Calculated properties

With r²SCAN+rVV10, we obtain for Mg5CdS6 [P31m] (remark: doubtful: it includes the strain energy of another functional's geometry) a formation energy referenced to the P63mc phases of CdS and MgS of 0.409 meV per atom.
Calculations on Mg2CdS3 [Cmc2_1] with B3LYP (remark: doubtful: it includes the strain energy of another functional's geometry) yield a formation energy referenced to the P63mc phases of CdS and MgS of -0.196 meV per atom.